Computed values

We ran r²SCAN on the (0001) surface of ZnHfO3 [R-3] and found that its surface energy is 0.58 J/m².

When the (11-1) MgHgF4 surface [#14] is calculated with r²SCAN, the surface energy is 0.53 J/m².

We ran r2SCAN+rVV10 on the (10-2) As16S17 surface [#3] and found that its surface energy is 0.16 J/m².

We ran r²SCAN on the (100) Mg2Ru3O8 surface [#12] and found that its surface energy is 0.91 J/m².

When the (121) CsNO3 surface [#59] is calculated with r2SCAN+rVV10, the surface energy is 0.28 J/m².

We ran r²SCAN on the (13-1) Ti2GaSi3 surface [#5] and found that its surface energy is 1.64 J/m².

We ran r²SCAN on the (20-21) ErMgTl surface [#189] and found that its surface energy is 1.12 J/m².

We ran r²SCAN on the (110) AgCu2AsS4 surface [#121] (remark: may be polar) and found that its surface energy is 0.38 J/m².

We ran r²SCAN on the (001) Na2Pt3Al9 surface [#63] and found that its surface energy is 1.12 J/m².

When the (100) LaAu3In4 surface [#123] is calculated with PBEsol, the surface energy is 0.87 J/m².

When the (110) Ga3AlN4 surface [#31] is calculated with r²SCAN, the surface energy is 1.98 J/m².

When the (001) surface of Zr2Co3Ge4 [Cmce] is calculated with r²SCAN, the surface energy is 1.70 J/m².

We ran r²SCAN on the (021) orthorhombic Fe3B surface [#62] and found that its surface energy is 2.74 J/m².

We ran r²SCAN on the (20-21) surface of Ba3ZrRu2O9 [P63/mmc] and found that its surface energy is 1.29 J/m².

We ran r2SCAN+rVV10 on the (100) Sr2SbH surface [#123] and found that its surface energy is 0.62 J/m².

When the (110) Mn3Rh13 surface [#229] is calculated with r²SCAN, the surface energy is 2.38 J/m².

We ran r²SCAN on the (021) Y11Ag4In9 surface [#65] and found that its surface energy is 1.16 J/m².

We ran r²SCAN on the (011) CsCuZrSe3 surface [#63] and found that its surface energy is 0.36 J/m².

We ran r2SCAN+rVV10 on the (103) AgSn2Se3 surface [#71] and found that its surface energy is 0.43 J/m².

When the (100) HgGa2Se3 surface [#11] is calculated with r²SCAN, the surface energy is 0.04 J/m².

When the (12-32) Ba4RuO6 surface [#167] is calculated with r²SCAN, the surface energy is 0.79 J/m².

We ran r²SCAN on the (001) Y4ThN5 surface [#87] and found that its surface energy is 1.13 J/m².

When the (131) V3N2 surface [#12] is calculated with r²SCAN, the surface energy is 1.65 J/m².

We ran r2SCAN+rVV10 on the (211) sulvanite-type Cu3VTe4 surface (remark: may be polar) and found that its surface energy is 0.72 J/m².